DFT results

Within HSE06, an O vacancy with added H near the interface of SiO2 on the polar faces of GaN (GaN(0001)/a-SiO2, Ga face, interface 1, distance 5.8 Å into a-SiO2) (remark: one site in one model; the passivant doesn't stay bonded at the defect; the defect moves or rebonds away from this site; not checked against measurements) is found to have a H binding energy (positive if bound) relative to interstitial H 3.9 Å into amorphous SiO2, Fermi level at the VBM of GaN of -0.23 eV and an energy gained by binding H, relative to interstitial H 3.9 Å into a-SiO2, for EF at the centre of the GaN gap of -0.23 eV.